rhombohedral Sc3N2 (#166) was studied in r²SCAN, where its ħω_p (intraband, unscreened) equals 2.83 eV, its lowest unscreened intraband plasma energy over electric-field directions equals 2.04 eV, its position of the lowest plasmon resonance equals 13.46 eV, its interband absorption edge equals 0.42 eV, its solar absorptance of an opaque sample equals 59 % and its visible transmittance T_vis at a film thickness of 10 nm equals 55 %.